{"formula": "Eu2Cu3AuGe4", "sg": "C222", "xc": "GGA-PBEsol", "mean distance from Au to its 4 nearest neighbours [Å]": 2.546}
{"formula": "La₆AgAuO₁₂", "sg": "C2/m", "xc": "r²SCAN", "remark": "doubtful: two programs disagree under PBEsol", "mean distance from Au to its 4 nearest neighbours [Å]": 2.009}